1. the aqueous cleavage of the Ti-O bond of Ti(OH)F2-OTi(OH)3 (a cluster model of TiO2) by H3PO4, 3 further explicit waters, etchant at 1 mol/L, a path on which the metal first binds the new group: ωB97M-V/SMD//B3LYP-D4 (remark: this method missed its lab check; includes the metal's uptake of water; the metal may hold too few waters; forms with a further bridge, which can be much lower, were left out) ΔE(INT3) from separated reactants, intact bond and new non-H2O group on the metal -128.1 kJ/mol, relative electronic energy of TS4 (Ti–O bond breaking, separated reactants set to zero) -93.5 kJ/mol, product complex (PC) electronic energy relative to infinitely separated reactants -100.3 kJ/mol
2. indium gallium oxide (amorphous, 2 In per 1 Ga), O atom (bonded to 3 In and 1 Ga; 3.99 Å from the defect) (the higher in coupling of 2 such) at interstitial H (charge -1; as H on metal; nearest metals Ga at 1.6 Å, In at 2.5 Å, In at 2.8 Å, In at 3.0 Å and Ga at 3.2 Å): HSE06 on r2SCAN geometries (remark: such values missed their lab check; a learned potential made the glass; usually not the lowest form at this charge) ¹⁷O quadrupole coupling constant (C_Q) 3.42 MHz
3. a free-standing (100) film of 6 cation layers cut from monoclinic (P21/c) HfO2, with 1 × (3 O replaced by 2 N) on each face per 27 Å² cell: r2SCAN+rVV10 (remark: the same calculation in HSE06 missed its lab check; the k-mesh can miss a band edge) IP (bulk VBM, average of both sides) 5.96 eV
4. (001)-oriented polar orthorhombic Hf0.5Zr0.5O2 (space group Pca2_1) between short-circuited titanium-terminated TiN(111) electrodes, 8 cation planes thick, ordered alloy, rock-salt TiN strained to fit the film, abrupt single-domain model, polarization counted from cubic fluorite, with 1/2 O removed and 1/2 F added for each outermost cation at its top interface, polarized toward the top interface, planes counted from the interface that the polarization points away from: r2SCAN+rVV10 (remark: not checked against measurements) DOS at the Fermi level in cation layer 1 0.21 per eV per cation, DOS at the Fermi level in cation layer 2 0.011 per eV per cation, DOS at the Fermi level in cation layer 3 0.0015 per eV per cation, DOS at the Fermi level in cation layer 4 0.00020 per eV per cation, DOS at the Fermi level in cation layer 5 0.00041 per eV per cation, DOS at the Fermi level in cation layer 6 0.0050 per eV per cation
5. H-covered Ge(110), reaction GeCl4(g) + H* → GeCl3* + HCl(g) (exchange with a surface group; the two bonds swap partners) at a surface Ge atom, 1.36 nm² slab cell: HSE06-D3(BJ)//r2SCAN+rVV10 (remark: not checked against measurements) surface reaction barrier from the adsorbed reactant, E_act 2.25 eV, transition state energy with respect to the isolated reactants 1.80 eV, reverse activation energy from the adsorbed products 2.49 eV, overall energy barrier including desorption (largest rise from any state to a later one) 2.25 eV
6. Si-H bond oxidation by H2O2 together with NH3 in water, with the SiH2(SiH3)-H cluster representing silicon, 1 mol dm⁻³ preassociated etchant, 3 further water molecules treated explicitly, oxidation in more than one elementary step: PBE0-D3(BJ)/SMD//B3LYP-D4 (remark: this method missed its lab check) Gibbs free energy of the reactant complex relative to the separated reactants at 25 °C 27.2 kJ/mol, ΔG_TS1 relative to the sum of the isolated reactants (Si–O bond making, T = 25 °C) 64.5 kJ/mol, Gibbs free energy of the intermediate (adduct) relative to the separated reactants at 25 °C 58.7 kJ/mol, ΔG(isolated reactants → TS2) at 25 °C (H-O forms while Si-H and O-O break in TS2) 96.3 kJ/mol, Gibbs energy ΔG of the post-reactive complex relative to the reactants at infinite separation (25 °C) -390.5 kJ/mol
7. gaseous IrCp(PMe3), name: (cyclopentadienyl)(trimethylphosphine)iridium: G0W0@ωB97X-D3(BJ)//ωB97X-D3(BJ) (remark: not checked against measurements) binding energy of occupied level 7 counted down from the HOMO, degenerate levels counted once 8.1 eV, binding energy of occupied level 8 counted down from the HOMO, degenerate levels counted once 8.9 eV, binding energy of occupied level 9 counted down from the HOMO, degenerate levels counted once 9.3 eV, binding energy of occupied level 10 counted down from the HOMO, degenerate levels counted once 10.1 eV, binding energy of occupied level 11 counted down from the HOMO, degenerate levels counted once 10.6 eV, binding energy of occupied level 12 counted down from the HOMO, degenerate levels counted once 11.1 eV
8. wurtzite gallium nitride, Li_Ga-Be_i pair, lowest-energy structure taken separately for each charge: HSEsol (remark: not checked against measurements) V_rel (q = +1, E_F = VBM) 2.2 Å3, Ω_rel for q = +1 with E_F at the conduction-band minimum 8.1 Å3, dE_f/dε_∥ ((001) biaxial strain, tension positive, charge state +1, E_F = E_VBM) -75 meV/%, lowest slope of formation energy vs. tensile strain among defect orientations, uniaxial stress along [100], charge +1, Fermi level at the valence band maximum -43 meV/%, maximum strain derivative of the defect formation energy over orientations, uniaxial tension along [100], charge state +1, Fermi level at the VBM 11 meV/%
9. gallium zinc oxide (amorphous, 1 Ga per 5 Zn), Zn atom (with a share of the trapped electrons; neighbours O at 1.92, 1.99 and 2.26 Å; nearest metal Zn at 2.49 Å; 3.47 Å from the defect) at interstitial H (charge -1; as a hydroxyl; nearest metals Zn at 2.4 Å, Zn at 2.4 Å, Zn at 2.5 Å, Ga at 2.6 Å and Zn at 2.8 Å): r2SCAN ΔSCF (remark: not checked against measurements; a learned potential made the glass; metals trap two of the electrons, and in HSE06 such forms are almost never as stable as charge +1; without the cell's charged background, about 0.2 eV higher per unit of positive charge) Zn 2p chemical shift in binding energy, referenced to the average of all Zn sites in the defect-free film 0.01 eV
10. H2O2 + TiF3(OSi(OH)3) → TiF3(OOH) + Si(OH)4 (in water), non-ionized species at 1 mol·L⁻¹ in pure water, solvent not modeled explicitly: LC-ωPBE-D3(BJ)/SMD//B3LYP-D4 (remark: checked against only a few measurements) reaction free energy at 25 °C 5.4 kJ/mol
11. amorphous In-Ga-Zn oxide (In:Ga:Zn = 1:3:6), O atom (bonded to 4 Zn; 2.93 Å from the defect) at an O vacancy with one H 2.9 Å away (charge -1; as H on metal; the missing O was bonded to 1 Ga and 2 Zn; the metals nearest to the vacant site are Ga at 1.5 Å, Zn at 1.7 Å, Zn at 1.8 Å, Zn at 2.7 Å and Ga at 3.3 Å): r²SCAN (remark: not checked against measurements; a learned potential made the glass; metals trap two of the electrons, and in HSE06 such forms are almost never as stable as charge +1; without the cell's charged background, about 0.2 eV higher per unit of positive charge; with the core hole its sign may differ) initial-state O 1s binding energy relative to the average for oxygen in the defect-free film -0.21 eV, initial-state oxygen 1s core-electron binding energy minus that of the same atom without the defect 0.21 eV
12. silyl-transfer reaction HfF4 + Si2Cl6 → Hf(SiCl3)F3 + SiCl3F in the gas phase: ωB97X-D3(BJ) (remark: an atom bridges the metal and another atom in the product) Δ_rS(298 K, 1 bar) 25.2 J/(mol K), change in zero-point energy on reaction 0.9 kJ/mol